{"formula": "Si", "sg": "Fd3̄m", "case": "Si-site Au at a perfect (undissociated) screw dislocation, Burgers vector 1/2⟨110⟩, line along ⟨110⟩, core structure: glide set, reconstructed with a double period, one defect per 15.4 Å of line", "xc": "r²SCAN", "remark": "not checked against measurements", "charge transition level ε(0/-1) at the dislocation core, relative to the bulk VBM [eV]": 0.43, "ε(+1/0) − E_VBM in the bulk [eV]": 0.14, "ε(0/-1) − E_VBM in the bulk [eV]": 0.50}
{"formula": "InP", "sg": "F-43m", "case": "C on In's site at the In core of the 90° Shockley partial, Burgers vector 1/6⟨112⟩, line along ⟨110⟩, glide plane (111), core structure: glide set, with the double-period reconstruction, one defect per 16.7 Å of line", "xc": "HSE06 on r2SCAN geometries", "remark": "not checked against measurements; includes the potential of a charged line, which depends on the cell", "charge transition level ε(+2/0) at the dislocation core, relative to the bulk VBM [eV]": 0.96}
{"formula": "GaAs", "sg": "F4̄3m", "case": "interstitial oxygen at the 90° Shockley partial with an arsenic core, Burgers vector 1/6⟨112⟩, line along ⟨110⟩, glide plane (111), core structure: glide set, with the double-period reconstruction, one defect per 16.0 Å of line", "xc": "r²SCAN", "remark": "not checked against measurements", "charge transition level ε(0/-2) at the dislocation core, relative to the bulk VBM [eV]": 0.49, "charge transition level ε(-2/-3) at the dislocation core, relative to the bulk VBM [eV]": 0.73}
{"formula": "SiC", "sg": "P6₃mc", "case": "Cl substituting for C at the 90° C-core basal Shockley partial, 4H polytype, Burgers vector 1/3⟨1-100⟩, line along ⟨11-20⟩, glide plane (0001), core structure: glide set, with the double-period reconstruction, one defect per 12.3 Å of line", "xc": "r²SCAN", "remark": "not checked against measurements", "charge transition level ε(+2/+1) at the dislocation core, relative to the bulk VBM [eV]": 1.01, "charge transition level ε(+1/0) at the dislocation core, relative to the bulk VBM [eV]": 1.74, "charge transition level ε(0/-1) at the dislocation core, relative to the bulk VBM [eV]": 2.08, "ε(+3/+2) − E_VBM in the bulk [eV]": 1.36, "ε(+2/+1) − E_VBM in the bulk [eV]": 1.81, "ε(+1/0) − E_VBM in the bulk [eV]": 2.05}
{"formula": "Ge", "sg": "Fd-3m", "case": "Zn on Ge's site at the perfect screw dislocation, Burgers vector 1/2⟨110⟩, line along ⟨110⟩, core structure: glide set, reconstructed with a double period, one defect per 16.1 Å of line", "xc": "r²SCAN", "remark": "not checked against measurements", "charge transition level ε(0/-1) at the dislocation core, relative to the bulk VBM [eV]": 0.10}
{"formula": "AlSb", "sg": "F-43m", "case": "Sb on Al's site at the Sb core of the 30° Shockley partial, Burgers vector 1/6⟨112⟩, line along ⟨110⟩, glide plane (111), core structure: glide set, with its core atoms paired along the line, one defect per 17.5 Å of line", "xc": "r²SCAN", "remark": "not checked against measurements", "ε(+2/+1) − E_VBM in the bulk [eV]": 0.28, "ε(+1/0) − E_VBM in the bulk [eV]": 0.71}